Computed values

At the DFT (r2SCAN) level, BiGaO3 (space group Pcca) shows a mean atomic volume of 13.9 A^3/atom.

At the DFT (r2SCAN) level, tetragonal ScCo₂P₂ (space group I4/mmm, no. 139) shows a mean atomic volume of 12.7 A^3/atom.

According to r²SCAN+rVV10, tetragonal NbGaSb (space group P4/nmm, no. 129) has a mean atomic volume of 19.1 A^3/atom.

At the DFT (r2SCAN) level, monoclinic La₂YThN₄ (space group P2/m, no. 10) shows a mean atomic volume of 17.2 A^3/atom.

At the DFT (r2SCAN) level, Cu3ScS3 (space group P-31m) shows a mean atomic volume of 16.2 A^3/atom.

At the DFT (r2SCAN) level, orthorhombic YBiAl₂O₆ (space group Pmn2₁, no. 31) shows a mean atomic volume of 10.5 A^3/atom.

At the r²SCAN+rVV10 level, rhombohedral Ra₄Pt₂Se (space group R3̄m, no. 166) shows a mean atomic volume of 41.3 A^3/atom.

At the DFT (r2SCAN) level, orthorhombic Ti₃N₂ (space group Fddd, no. 70) shows a mean atomic volume of 11.3 A^3/atom.